Calculated properties

* a-Al$_2$O$_3$ with a surface OH coverage of 7.2 per nm², reaction C4H4N* + H* → pyrrole at a full inhibitor layer of pyrrole (bound by pyrrole + OH* → C4H4N* + H2O; 2.7 per nm²), cell footprint 1.11 nm²: transition-state theory on optB88-vdW//r²SCAN+rVV10 (remark: r2SCAN+rVV10 missed its lab check on layers' densities and losses; one patch of a glass that a learned potential made; the slab has a lower form) Arrhenius activation energy of the forward reaction (250 °C) 0.47 eV, log10 of the rate constant of the forward reaction in s⁻¹ (250 °C) 8.6, log10 of the reverse rate constant in s⁻¹ (250 °C) 5.4, Arrhenius activation energy of desorption of the gaseous product (250 °C) 0.60 eV, log10 of the rate constant of desorption of the gaseous product in s⁻¹ (250 °C) 10.1